Al in place of Hf at the 180° domain wall on (100) in polar orthorhombic (Pca21) Hf0.5Zr0.5O2, with the tetragonal pattern kept and the polar layers in register, cations ordered in planes that alternate along c, charge -1, defect at (0, 0, 0) of the non-polar parent's cell, one defect per 51 Å² of wall, wall moving with oxygen staying in its cation tetrahedron; r²SCAN on r²SCAN+rVV10 geometries (remark: not checked against measurements; the fixed cell favours places midway through a step; depends on the cell's width; uncorrected for its images' field, which can attract the wall); energy barrier for the domain wall to step through the defect in the easier direction: 0.087 eV; barrier to the wall stepping through the defect in the less favourable direction: 0.088 eV; overall barrier to wall passage through the defect, lower-barrier direction: 0.317 eV; highest overall energy barrier for domain-wall motion past the defect in the harder direction: 0.350 eV
(0001) face of beta-Si₃N₄ bearing 6.0 NH₂ and 6.0 NH species per square nanometre, adsorbed product of the step N-H* + AlMe2(OiPr) → N-AlMe(OiPr)* + CH4, coverage 0.67 × 10¹⁴ cm⁻²; r²SCAN on r²SCAN+rVV10 geometries (remark: the product may have lower forms); ΔE_vac relative to the adsorbate-free surface: 0.33 eV
o-HfO₂ [Pca2₁], Si incorporated on the Hf sublattice (Si_Hf), charge -1, spin 1/2, about C1 symmetry, nucleus: Hf with 7 O at 2.10 to 2.25 Å, 3.28 Å from the atom with the most spin; DD-PBE0 on HSE06 geometries (remark: the electron may be partly the host's own); spin density integrated over the atom's Voronoi cell: 0.008 electrons
otherwise H-covered Si(110), band of the antisymmetric Si-H stretch of SiH3 bonded to Ge (2 modes per cell) at the reacting site after the step Si2H6(g) → SiH3* + SiH3* (at two bonded surface atoms (bare Ge and bare Ge)), 1.3 nm² cell; r²SCAN+rVV10 (remark: not checked against measurements; this method's intensities are noisy on Si and Ge, and weak ones by twofold or more; the product may have lower forms); infrared intensity I_⊥ (per cell, field perpendicular to the surface plane): 1.7 km/mol